First-principles data

Compound, Space group, Case, Method, Remark, Substitution energy [eV]
hexagonal BaLiAs, "P-6m2, no. 187", "Rb_Ba, 1 out of 8", HSE06 hybrid DFT, doubtful: it includes the strain energy of another functional's geometry, 2.64
tetragonal AlFe2Ta, "P4/mmm, no. 123", "Pb_Al, 1 out of 8", DFT (PBEsol), -, 3.09
rhombohedral ordered Sr0.5Ca0.5LaIn2, "R-3m, no. 166", "Ag_In (14-fold site), 1 out of 16", r2SCAN+SOC, doubtful: it includes the strain energy of another functional's geometry, 0.57
hexagonal GaMnLa3S7, "P63, no. 173", "P_S (site 1 of 3), 1 out of 14", BEEF-vdW, not the ground state; doubtful: it includes the strain energy of another functional's geometry, 2.55
AuNiBi, F-43m, "Ag substituting for Ni, 1 in 8", SevenNet-l3i5 (machine-learned potential), -, 0.27
δ-Al3Pd2, -, "Fe_Al (11-fold site), 1 out of 18", MACE-MPA-0 (machine-learned potential), -, 1.79
Ta6VRu, I4/mmm, "Ag substituting for Ru, 1 in 4", DFT (PBEsol), -, 2.27
YFeAl4, Pmma, "Ti substituting for Y, 1 in 4", HSE06 hybrid DFT, doubtful: it includes the strain energy of another functional's geometry, 1.49